DFT results

When the In-Pt pair (In on Ag's site and Pt on Ag's site) in Ag in Fm-3m (108-site supercell, 4.14 Å apart, on lattice sites 4.11 Å apart, sharing 4 host neighbours) is calculated with r²SCAN, the nearest Pt–Ag separation is 2.88 Å and the Pt off-site displacement is 0.02 Å.